First-principles data

amorphous In-Ga-Zn oxide (In:Ga:Zn = 1:1:2), O atom (bonded to 1 In and 3 Zn at 1.90 to 2.58 Å), defect-free, quenched sample 7; DFT-r2SCAN (remark: such values missed their lab check; a learned potential made the glass); ¹⁷O quadrupolar coupling constant C_Q: 1.77 MHz; electric field gradient asymmetry parameter: 0.17